DFT results

| compound | system | method | QTAIM charge of the Ni atom [e] | sum of the Bader charges of the ligands [e] | displacement of the Ni atom toward the vacuum [Å] | shortest Ni–surface bond length [Å] | residual coordination number of the Ni atom to the surface |
|---|---|---|---|---|---|---|---|
| NiO (100) surface, no adsorbates | top Ni atom (originally bonded to 5 O) carrying 1 acnac (the surface has 1 H on its O atoms; acnac = 4-iminopent-2-en-2-olate), 1.38 nm² cell | r2SCAN+rVV10 | 1.26 | -0.68 | 0.17 | 2.06 | 4 |